- neutral C atom interacting with a neutral Co atom in vacuum, lowest electronic state found, head-on collision, by centre-of-mass energy: scalar-relativistic PBE0 (remark: not checked against measurements) internuclear separation at closest approach for E = 1000 eV 0.338 Å, internuclear separation at closest approach for E = 3000 eV 0.2097 Å
- Ga2O3 in the amorphous phase, Ga atom (neighbours O at 1.86, 1.90 and 1.92 Å; H at 1.58 Å; nearest metal Ga at 3.02 Å; 1.58 Å from the defect) at an O vacancy holding one H (charge 0; as H on metal; the missing O was bonded to 3 Ga; nearest metals Ga at 1.9 Å, Ga at 2.0 Å, Ga at 2.4 Å, Ga at 3.4 Å and Ga at 3.6 Å): LAK on r²SCAN geometries (remark: a learned potential made the glass; it may ionize in a larger cell; this form is never the stable one in HSE06) s-orbital spin population in the atom's PAW sphere 0.063 electrons, p spin population ρp inside the atom's PAW sphere 0.036 electrons, d contribution to the atomic spin moment inside the PAW sphere -0.002 electrons